| crystal | space group | case | measured | theory | calculated direct band gap [eV] |
|---|---|---|---|---|---|
| SbSI (antimony sulphoiodide) | C2/m | - | SbSI (phase not stated): smallest direct gap 2.03 eV (thermoabsorption) | r²SCAN+D3(BJ) | 1.830 |
| MgC2 (magnesium dicarbide) | P42/mnm | -0.8% (110) biaxial strain | - | sX-LDA | 3.473 |